Simulation summary

1. ZrPd6Au2 (C2/m), (100) surface, 8.4 Å film: BLYP DOS within ~0.2 eV of EF 0.560 states/eV per atom
2. Ru4Ni3, (100) slab, ~8 Å slab cut parallel to {221} of the cubic parent structure, with Ir occupying the outermost Ru sites: HISS DOS within ~0.2 eV of EF 0.747 states/eV per atom
3. HfZrC (P3m1), (11-20) face, 4.9 Å slab: HSE DOS within ~0.2 eV of EF 0.511 states/eV per atom
4. BaPtGa (P4/nmm), (100) surface, 11.6 Å film: HSE12s DOS within ~0.2 eV of EF 0.609 states/eV per atom
5. Zr5VRu4 (P4/mmm): r²SCAN (remark: not the ground state; doubtful) DOS within ~0.2 eV of EF 0.618 states/eV per atom
6. Ni3In4 (C2/m), (001) face, 9.8 Å slab: BLYP DOS within ~0.2 eV of EF 0.609 states/eV per atom
7. FeSi, (110) slab, approximately 14 Å thick: rev-vdW-DF2 DOS within ~0.2 eV of EF 0.376 states/eV per atom
8. CuAuO2 (P63/mmc), (10-10) face, 10.3 Å slab: GGA-PBEsol DOS within ~0.2 eV of EF 0.601 states/eV per atom, largest local magnetic moment (spin contribution) 0.000 μB
9. BaCu2In (P63/mmc), (10-10) surface, 3.9 Å film: TASK (remark: doubtful) DOS within ~0.2 eV of EF 0.556 states/eV per atom
10. Sc5CoNi4 (P4/mmm), (110) face, 4.4 Å slab: r²SCAN DOS within ~0.2 eV of EF 0.853 states/eV per atom, spin polarization P close to the Fermi level -16.91 %, largest local magnetic moment (spin contribution) 0.832 μB
11. Hf2Zn2Ga (Cmmm), (110) face, 4.0 Å slab: HSE DOS within ~0.2 eV of EF 0.372 states/eV per atom
12. Rh3In4 (R-3m): MVS DOS within ~0.2 eV of EF 0.473 states/eV per atom
13. BaMgAuZn (R3m), (11-20) surface, 9.4 Å film: HSE DOS within ~0.2 eV of EF 0.571 states/eV per atom
14. La3Pd, (100) slab, approx. thickness 7 Å, Ce instead of the outermost La: GGA-PBEsol DOS within ~0.2 eV of EF 2.329 states/eV per atom, spin polarization P close to the Fermi level 45.92 %, largest local magnetic moment (spin contribution) 1.026 μB
15. Sr2CoTcO6 (I4/m): r²SCAN (remark: not the ground state) DOS within ~0.2 eV of EF 0.312 states/eV per atom, spin polarization P close to the Fermi level -100 %, largest local magnetic moment (spin contribution) 2.746 μB
16. Cu3Au-type TiIr3, (111) face, 11.1 Å slab: r2SCAN+rVV10 DOS within ~0.2 eV of EF 0.932 states/eV per atom
17. TiW2CrN2 (P4mm), (110) face, 6.3 Å slab: r²SCAN DOS within ~0.2 eV of EF 0.563 states/eV per atom
18. WMo2Ru3 (P-6m2), (11-20) surface, 8.2 Å film: HSE DOS within ~0.2 eV of EF 0.625 states/eV per atom
19. MoVC2, (10-10) slab, approx. thickness 10 Å, Ge instead of the outermost C: OFR2 DOS within ~0.2 eV of EF 0.800 states/eV per atom
20. In4HgTe3 (P2/c), (110) face, 11.1 Å slab: r²SCAN DOS within ~0.2 eV of EF 0.260 states/eV per atom
21. BaIr2PdGa4 (R-3m), (11-20) surface, 4.3 Å film: GGA-PBEsol DOS within ~0.2 eV of EF 0.653 states/eV per atom
22. Ni2AgIn2, (11-20) slab, approximately 9 Å thick: HSE DOS within ~0.2 eV of EF 0.438 states/eV per atom
23. HfTaGe (P4/nmm), (001) face, 14.8 Å slab: MGGAC DOS within ~0.2 eV of EF 0.957 states/eV per atom
24. Zr2B (R3m), (11-20) face, 6.3 Å slab: HSE (remark: doubtful: the cells may differ in a second way, such as a distortion that only some of them made, so their differences needn't come from the stated change) DOS within ~0.2 eV of EF 0.655 states/eV per atom
25. Mg4Au3In (R-3m), (10-10) face, 5.4 Å slab: GGA-PBEsol (remark: doubtful: the cells may differ in a second way, such as a distortion that only some of them made, so their differences needn't come from the stated change) DOS within ~0.2 eV of EF 0.394 states/eV per atom
26. V3SiC (Cmcm), (110) surface, 5.8 Å film: r2SCAN+rVV10 DOS within ~0.2 eV of EF 0.848 states/eV per atom
27. BaAuZn2Si (I4mm), (100) face, 4.4 Å slab: r²SCAN (remark: doubtful) DOS within ~0.2 eV of EF 0.457 states/eV per atom
28. Cu2PSe4 (I-42m), (101) surface, 14.5 Å film: HSE DOS within ~0.2 eV of EF 0.631 states/eV per atom
29. MgScRhPd (F-43m): BLYP DOS within ~0.2 eV of EF 0.495 states/eV per atom, Fermi-surface average of vF 4.293 10⁵ m/s
30. ordered Hf0.2Ti0.8N (Immm), (010) face, 8.6 Å slab: GGA-PBEsol (remark: doubtful) DOS within ~0.2 eV of EF 0.554 states/eV per atom
31. Pr2Fe2O3Se2 (I4/mmm), (100) face, 3.9 Å slab: PBEsol+SOC (remark: doubtful: differences from other cells or methods may come from unequal k-meshes, smearings or other settings) DOS within ~0.2 eV of EF 1.677 states/eV per atom, largest orbital moment magnitude on any atom 1.538 μB
32. IrIn2 (Fm-3m), (110) face, 8.9 Å slab: optB88-vdW (remark: doubtful) DOS within ~0.2 eV of EF 0.473 states/eV per atom